Calculated properties

At the DFT (r2SCAN) level, TiFeGe (Pnma) shows a ρ of 6.83 g/cm^3, an energy above the lowest-energy combination of other phases of -49 meV/atom, a cohesive energy per atom of 4.92 eV/atom and a DOS at the Fermi level of 0.25 per eV per atom.